First-principles data

the aqueous oxidation of the Si-Si bond of SiH(OH)-Si on an edge of a ten-atom cage cut from silicon and capped with H, as on a (100) face (a cluster model of silicon) by peracetic acid, 3 further explicit waters, etchant at 1 mol/L, multistep oxidation
functional: r2SCAN-D4/SMD//B3LYP-D4
remark: this method missed its lab check; a lower path may exist
Gibbs free energy barrier at 25 °C (largest rise from the reactants or any preceding minimum): 59.8 kJ mol⁻¹
common logarithm of the transition-state theory (TST) rate per bond per second in 1 molar etchant at 25 °C: 2.3

Ge(GeH3)2(OH)-GeH3 + F⁻ reaction in water (Ge-Ge cleavage, Ge cluster model), 3 further explicit waters, etchant at 1 mol/L, direct path with no adduct
functional: ωB97M-V/C-PCM//B3LYP-D4
remark: this method missed its lab check; ωB97M-V's barriers for Ge and SiGe are far above those from measured etch rates
Gibbs free energy barrier at 25 °C (largest rise from the reactants or any preceding minimum): 123.1 kJ mol⁻¹
common logarithm of the transition-state theory (TST) rate per bond per second in 1 molar etchant at 25 °C: -8.8

H3O⁺-assisted cleavage of the Si–O bond by HF in water for the SiF3-OSi(OH)2F cluster model of SiO2, 3 further explicit waters, etchant at 1 mol/L, its parts already together, associative path
functional: ωB97M-V/C-PCM//B3LYP-D4
remark: this method missed its lab check
Gibbs free energy barrier at 25 °C (largest rise from the reactants or any preceding minimum): 62.6 kJ mol⁻¹
log10(k_Eyring/s⁻¹) per bond at 25 °C with 1 mol/L pre-associated etchant: 1.8

aqueous Si-Ge scission with F⁻ as the etching species (SiH3-GeH3 cluster for SiGe), 3 further explicit waters, etchant at 1 mol/L, associative path
functional: r2SCAN-D4/SMD//B3LYP-D4
remark: this method missed its lab check; ωB97M-V's barriers for Ge and SiGe are far above those from measured etch rates
Gibbs free energy barrier at 25 °C (largest rise from the reactants or any preceding minimum): 67.0 kJ mol⁻¹
common logarithm of the transition-state theory (TST) rate per bond per second in 1 molar etchant at 25 °C: 1.0

the aqueous cleavage of the Si-Si bond of Si(OH)3-SiH3 (a cluster model of silicon) by OH⁻ with N(CH3)4⁺, 3 further explicit waters, etchant at 1 mol/L, its parts already together, associative path
functional: r2SCAN-D4/SMD//B3LYP-D4
remark: this method missed its lab check
Gibbs free energy barrier at 25 °C (largest rise from the reactants or any preceding minimum): 54.1 kJ mol⁻¹
log10(k_Eyring/s⁻¹) per bond at 25 °C with 1 mol/L pre-associated etchant: 3.3

wet-etch step in which H2SO4 in water breaks the Zr-O bond of the ZrO2 cluster model Zr(OH)3-OZr(OH)3, 3 further explicit waters, etchant at 1 mol/L, its parts already together, an alternative to the lowest path found, a path on which the metal first binds the new group
functional: r2SCAN-D4/SMD//B3LYP-D4
remark: this method missed its lab check; the metal has fewer neighbors than in many solids, so may react far more easily than its film; the metal may hold too few waters; ωB97M-V's barriers on metals are below measured ones; forms with a further bridge, which can be much lower, were left out
Gibbs free energy barrier at 25 °C (largest rise from the reactants or any preceding minimum): 50.3 kJ mol⁻¹

Ge-H cleavage by HF(aq) in GeH3-H, 3 further explicit waters, etchant at 1 mol/L, direct path with no adduct
functional: ωB97M-V/SMD//B3LYP-D4
remark: this method missed its lab check; ωB97M-V's barriers for Ge and SiGe are far above those from measured etch rates
Gibbs free energy barrier at 25 °C (largest rise from the reactants or any preceding minimum): 142.5 kJ mol⁻¹
common logarithm of the transition-state theory (TST) rate per bond per second in 1 molar etchant at 25 °C: -12.2
log_10 of the per-bond second-order Eyring rate constant (M⁻¹ s⁻¹) at 25 °C in the dilute limit: -12.2

SiO2 etching by aqueous OH⁻ plus N(CH3)4⁺ (cluster Si(OSiH3)F2-OSiH3, Si-O bond broken), 3 further explicit waters, etchant at 1 mol/L, its parts already together, an alternative to the lowest path found, associative path
functional: ωB97M-V/C-PCM//B3LYP-D4
remark: this method missed its lab check
Gibbs free energy barrier at 25 °C (largest rise from the reactants or any preceding minimum): 62.2 kJ mol⁻¹

aqueous reaction Si(OH)2NH(SiH2NH)3 (ring cluster model of silicon nitride) + HF2⁻ with Si–N cleavage at Si(OH)2-NH, 3 further explicit waters, etchant at 1 mol/L, associative path
functional: ωB97M-V/SMD//B3LYP-D4
remark: this method missed its lab check; ωB97M-V's Si-N barriers are far below those from measured etch rates
Gibbs free energy barrier at 25 °C (largest rise from the reactants or any preceding minimum): 54.3 kJ mol⁻¹
common logarithm of the transition-state theory (TST) rate per bond per second in 1 molar etchant at 25 °C: 3.3
log_10 of the per-bond second-order Eyring rate constant (M⁻¹ s⁻¹) at 25 °C in the dilute limit: 3.3

aqueous cleavage of the Si-N bond of Si(OH)3-NH2 (a cluster model of silicon nitride) by water (helped by acetic acid), 3 further explicit waters, etchant at 1 mol/L, an alternative to the lowest path found, associative path
functional: r2SCAN-D4/SMD//B3LYP-D4
remark: this method missed its lab check; ωB97M-V's Si-N barriers are far below those from measured etch rates
Gibbs free energy barrier at 25 °C (largest rise from the reactants or any preceding minimum): 16.6 kJ mol⁻¹

Ti–O cleavage reaction Ti(OH)3–OSi(OH)3 + H2O2 in water (titanium silicate cluster model, O–O bond unbroken), 3 further explicit waters, etchant at 1 mol/L, an alternative to the lowest path found, a path on which the metal first binds the new group
functional: r2SCAN-D4/SMD//B3LYP-D4
remark: this method missed its lab check; the metal has fewer neighbors than in many solids, so may react far more easily than its film; the metal may hold too few waters; ωB97M-V's barriers on metals are below measured ones; forms with a further bridge, which can be much lower, were left out
Gibbs free energy barrier at 25 °C (largest rise from the reactants or any preceding minimum): 43.5 kJ mol⁻¹

HF2⁻-induced splitting of the Si–N bond of the water-solvated silicon nitride cluster SiF3-NHSiH3, no further explicit waters, etchant at 1 mol/L, associative path
functional: r2SCAN-D4/SMD//B3LYP-D4
remark: this method missed its lab check; with so few waters the separated reactants lie too high, so the etchant seems too reactive; ωB97M-V's Si-N barriers are far below those from measured etch rates
Gibbs free energy barrier at 25 °C (largest rise from the reactants or any preceding minimum): 32.7 kJ mol⁻¹
common logarithm of the transition-state theory (TST) rate per bond per second in 1 molar etchant at 25 °C: 7.1

aqueous Si–N bond cleavage in Si(NH2)(OH)2-NH2 (Si3N4 cluster model) by H2O with the assistance of H3PO4, 3 further explicit waters, etchant at 1 mol/L, associative path
functional: ωB97M-V/C-PCM//B3LYP-D4
remark: this method missed its lab check; ωB97M-V's Si-N barriers are far below those from measured etch rates
Gibbs free energy barrier at 25 °C (largest rise from the reactants or any preceding minimum): 20.6 kJ mol⁻¹
common logarithm of the transition-state theory (TST) rate per bond per second in 1 molar etchant at 25 °C: 9.2

aqueous cleavage of the Si-C bond of Si(OH)3-CH2NH2 (a cluster model of a low-k film, as made or after a plasma) by HF, 3 further explicit waters, etchant at 1 mol/L, associative path
functional: ωB97M-V/SMD//B3LYP-D4
remark: this method missed its lab check
Gibbs free energy barrier at 25 °C (largest rise from the reactants or any preceding minimum): 110.1 kJ mol⁻¹
common logarithm of the transition-state theory (TST) rate per bond per second in 1 molar etchant at 25 °C: -6.5
log_10 of the per-bond second-order Eyring rate constant (M⁻¹ s⁻¹) at 25 °C in the dilute limit: -0.7

solution-phase oxidation by HO2⁻ of the Si–Ge linkage in SiH(GeH3)2–GeH3 (a cluster mimicking SiGe, with water as solvent), 3 further explicit waters, etchant at 1 mol/L, multistep oxidation
functional: ωB97M-V/SMD//B3LYP-D4
remark: this method missed its lab check; ωB97M-V's barriers for Ge and SiGe are far above those from measured etch rates
Gibbs free energy barrier at 25 °C (largest rise from the reactants or any preceding minimum): 63.3 kJ mol⁻¹
common logarithm of the transition-state theory (TST) rate per bond per second in 1 molar etchant at 25 °C: 1.7
log_10 of the per-bond second-order Eyring rate constant (M⁻¹ s⁻¹) at 25 °C in the dilute limit: 1.7

the aqueous cleavage of the Si-Si bond of Si(SiH3)3-SiH3 (a cluster model of silicon) by OH⁻, 3 further explicit waters, etchant at 1 mol/L, direct path with no adduct
functional: r2SCAN-D4/SMD//B3LYP-D4
remark: this method missed its lab check
Gibbs free energy barrier at 25 °C (largest rise from the reactants or any preceding minimum): 69.1 kJ mol⁻¹
common logarithm of the transition-state theory (TST) rate per bond per second in 1 molar etchant at 25 °C: 0.7

the aqueous cleavage of the Ge-Ge bond of GeH2(GeH3)-GeH3 (a cluster model of germanium) by HCl, 3 further explicit waters, etchant at 1 mol/L, its parts already together, direct path with no adduct
functional: r2SCAN-D4/SMD//B3LYP-D4
remark: this method missed its lab check; ωB97M-V's barriers for Ge and SiGe are far above those from measured etch rates
Gibbs free energy barrier at 25 °C (largest rise from the reactants or any preceding minimum): 143.5 kJ mol⁻¹
log10(k_Eyring/s⁻¹) per bond at 25 °C with 1 mol/L pre-associated etchant: -12.4

the aqueous cleavage of the Ti-N bond of Ti(NH2)3-NHTi(NH2)3 (a cluster model of a nitrogen-rich nitride of Ti) by OH⁻, 3 further explicit waters, etchant at 1 mol/L, hydrolysis
functional: r2SCAN-D4/SMD//B3LYP-D4
remark: this method missed its lab check; the metal has fewer neighbors than in many solids, so may react far more easily than its film; the metal may hold too few waters; ωB97M-V's barriers on metals are below measured ones; forms with a further bridge, which can be much lower, were left out
Gibbs free energy barrier at 25 °C (largest rise from the reactants or any preceding minimum): 28.2 kJ mol⁻¹
common logarithm of the transition-state theory (TST) rate per bond per second in 1 molar etchant at 25 °C: 7.8

Si–Si bond scission in Si(OH)3-SiH3 (Si cluster model) by aqueous F⁻ in the presence of NH4⁺, 3 further explicit waters, etchant at 1 mol/L, its parts already together, an alternative to the lowest path found, associative path
functional: DLPNO-CCSD(T)/CBS//B3LYP-D4 plus ωB97M-V/SMD solvation
remark: this method missed its lab check
Gibbs free energy barrier at 25 °C (largest rise from the reactants or any preceding minimum): 64.5 kJ mol⁻¹

wet-etch step in which HF in water breaks the Ge-O bond of the GeO2 cluster model Ge(OH)3-OGeH3, 3 further explicit waters, etchant at 1 mol/L, associative path
functional: ωB97M-V/SMD//B3LYP-D4
remark: this method missed its lab check
Gibbs free energy barrier at 25 °C (largest rise from the reactants or any preceding minimum): 43.2 kJ mol⁻¹
common logarithm of the transition-state theory (TST) rate per bond per second in 1 molar etchant at 25 °C: 5.2
log_10 of the per-bond second-order Eyring rate constant (M⁻¹ s⁻¹) at 25 °C in the dilute limit: 5.2

the aqueous cleavage of the Hf-O bond of Hf(OH)3-OZr(OH)3 (a cluster model of doped or mixed HfO2) by HF2⁻, 3 further explicit waters, etchant at 1 mol/L, a path on which the metal first binds the new group
functional: r2SCAN-D4/SMD//B3LYP-D4
remark: this method missed its lab check; the metal has fewer neighbors than in many solids, so may react far more easily than its film; the metal may hold too few waters; ωB97M-V's barriers on metals are below measured ones; forms with a further bridge, which can be much lower, were left out
Gibbs free energy barrier at 25 °C (largest rise from the reactants or any preceding minimum): 56.9 kJ mol⁻¹
common logarithm of the transition-state theory (TST) rate per bond per second in 1 molar etchant at 25 °C: 2.8

the aqueous oxidation of the Ge-Si bond of GeH2(SiH3)-SiH3 (a cluster model of SiGe) by peracetic acid, 3 further explicit waters, etchant at 1 mol/L, one-step oxidation
functional: ωB97M-V/SMD//B3LYP-D4
remark: this method missed its lab check; ωB97M-V's barriers for Ge and SiGe are far above those from measured etch rates
Gibbs free energy barrier at 25 °C (largest rise from the reactants or any preceding minimum): 112.9 kJ mol⁻¹
common logarithm of the transition-state theory (TST) rate per bond per second in 1 molar etchant at 25 °C: -7.0
log_10 of the per-bond second-order Eyring rate constant (M⁻¹ s⁻¹) at 25 °C in the dilute limit: -7.0

the aqueous oxidation of the Si-H bond of Si(OSiH3)3-H (a cluster model of silicon's native oxide) by H2O2 with H3O⁺, 3 further explicit waters, etchant at 1 mol/L, its parts already together, an alternative to the lowest path found, one-step oxidation
functional: ωB97M-V/C-PCM//B3LYP-D4
remark: this method missed its lab check
Gibbs free energy barrier at 25 °C (largest rise from the reactants or any preceding minimum): 138.3 kJ mol⁻¹

Si(CH3)(OH)2–OSiH3 + H3PO4·H3O⁺ (aqueous Si–O cleavage, low-k OSG cluster model), 3 further explicit waters, etchant at 1 mol/L, its parts already together, associative path
functional: LC-ωPBE-D3(BJ)/SMD//B3LYP-D4
remark: this method missed its lab check
Gibbs free energy barrier at 25 °C (largest rise from the reactants or any preceding minimum): 72.6 kJ mol⁻¹
log10(k_Eyring/s⁻¹) per bond at 25 °C with 1 mol/L pre-associated etchant: 0.1